DFT results

PBEsol ΔSCF on r²SCAN+rVV10 geometries predicts that a Mg atom (bonded to 5 C, and to 2 O of the surface) of intact adsorbed MgCp2 on hydroxyl-terminated α-Al₂O₃(0001) at a bridging OH coverage of 15.3 nm⁻² (adsorbed at an areal density of 0.73/nm²) (remark: not checked against measurements; partly dissociated, with a bond stretched by over 18%) has a core-level Mg 2p3/2 binding-energy shift (relative to Mg bonded to 10 C in gaseous MgCp2) of -1.56 eV.

DD-RSH-CAM gives oxygen incorporated on the arsenic sublattice in Al1 As1 (remark: a charge may not be stable; this method missed its lab check on levels) an emission width at 300 K (hole capture at charge 0) of 0.40 eV.

ωB97X-D3(BJ) gives gaseous SiCpH3 (name: (cyclopentadienyl)silane) a shortest Si-C distance (center to ligand) of 1.895 Å, a longest Si-C distance (center to ligand) of 3.498 Å, a Si-H distance (center to ligand) of 1.488 Å, a smallest Cp-Si-H angle of 83 degrees, a largest Cp-Si-H angle of 121 degrees and a smallest H-Si-H angle of 108 degrees.

HSE06 (partly with r²SCAN force constants) + T-matrix and Boltzmann transport predicts that phosphorus incorporated on the beryllium sublattice in wurtzite BeO (+3 charge state, 1 × 10²⁰ defects per cm³, excluding scattering by free carriers, isotropic average) (remark: the same calculation in r2SCAN missed its lab check on dopants that give free carriers; from a small supercell, whose images affect the defect strongly; the force constants are rough) has a lattice thermal conductivity at 300 K (with only the defect's mass change) of 236 W/(m K).

B3LYP-D4/C-PCM with no outer waters predicts that the [VO(OH)(H₂O)₄]²⁺ complex in water (singlet octahedral complex) has a O-H bond length of the most positive H of 0.973 Å, a zero-point energy of 310.4 kJ/mol and a coordination number of V of 6.

RPBE//rev-vdW-DF2 gives the reaction TiI4* → TiI3* + I* on Al-terminated Al3Ti(110) (remark: this method puts whole depositions too far uphill) a reaction energy (each species adsorbed separately) of -0.22 eV.

HSE06 on r²SCAN geometries gives an H atom (of a hydroxyl; nearest O at 1.003 and 1.57 Å; its O has Ga at 1.89 Å (which has 4 O), Ga at 1.92 Å (4 O)) at interstitial H (charge -1; as a hydroxyl; nearest metals Ga at 2.3 Å, In at 2.4 Å, Ga at 2.4 Å, Ga at 2.6 Å and In at 3.0 Å) in InGaZnO₄ in the amorphous phase (remark: such values missed their lab check, which had only other elements; a learned potential made the glass; metals trap two of the electrons, and in HSE06 such forms are almost never as stable as charge +1; includes a lasting rearrangement of the glass) a quadrupole coupling C_Q of ²H of 0.179 MHz and a field-gradient asymmetry η of 0.10.

HSE06 on r²SCAN geometries (VASP) gives Ga substituting for Al at an intrinsic stacking fault (ISF) on (111) in cubic Al1 P1 (F4̄3m, #216) (net charge 0, measured from its energy on the bulk site) (remark: not checked against measurements) a site energy (0.4 Å from the fault's middle towards the cation face, in hexagonal stacking) of 0.008 eV, a site energy (2.8 Å from the fault's middle towards the anion face, in hexagonal stacking) of 0.000 eV and a site energy (5.9 Å from the fault's middle towards the anion face, in cubic stacking) of 0.001 eV.

HSE06 ΔSCF on r²SCAN+rVV10 geometries predicts that a C atom (bonded to 3 H and C; one of 3 alike) of intact adsorbed AlEt3 on amorphous SiO₂ with 4.1 Si-CH₃ groups/nm² (adsorbed at an areal density of 0.69/nm²) (remark: its lab check passed, but had no case like this; one small patch, and a learned potential made the glass; at best metastable, as a reacted form is lower) has a core-level C 1s binding energy (from the vacuum level of the adsorbate-free surface, calibrated to one measured line) of 288.82 eV.

r²SCAN-D4//ωB97X-D3(BJ) predicts that dissociative ionization of gaseous CHFBr into CHBr + F⁺ + 2 e⁻ by electron impact (remark: not checked against measurements; a ground state's spin is unsure) has a thermochemical threshold energy at 0 K of 22.49 eV.

RPBE//rev-vdW-DF2 predicts that the elementary step *Zn(C₂H₅)₂ + *MoO₂Br₂ → *Zn(C₂H₅)₂Br + *MoO₂Br on the Mo(110) surface (remark: no saddle, and the path may rise further; a reactant or product has no intact minimum) has an energy of the proposed path's top above the separately adsorbed reactants of 1.16 eV.

r²SCAN+rVV10 predicts that one Co atom on free-standing monolayer 1H-WS2 with one S vacancy in the upper face (remark: this method missed its lab check) has a binding energy (at its deepest site, against the free atom, positive if bound) of 3.69 eV, an energy relative to the free atom (at the transition state for passing through) of 0.46 eV, an energy relative to bulk Co (at its deepest site) of 1.20 eV, an energy relative to bulk Co (at the transition state for passing through) of 5.36 eV, an energy relative to an adatom on the pristine sheet (at its deepest site) of -1.55 eV and an energy relative to an adatom on the pristine sheet (at the transition state for passing through) of 2.61 eV.